YZrRu2 (space group P4/mmm), 99Ru Mössbauer spectrum / DFT (r2SCAN) / ruthenium isomer shift referenced to metallic ruthenium: -0.11 mm/s / nuclear quadrupole coupling constant of ruthenium: 0.05 mm/s / electric field gradient (EFG) Vzz at ruthenium nuclei: 0.59 ×10²¹ V/m² / EFG asymmetry parameter η at the Ru site: 0.00
CsCuPS3 (space group P21/c) / r2SCAN+rVV10 shifted to the HSE06 gap / direct absorption edge (α = 1 μm⁻¹): 3.52 eV / calculated excess of the optical onset over the energy gap: 0.21 eV / direct absorption edge (α = 10 μm⁻¹): 4.14 eV / direct-transition absorption coefficient α(589 nm): 0.00 per μm / ideal solar cell efficiency for a 0.5 μm thick absorber with direct absorption only: 1.2 %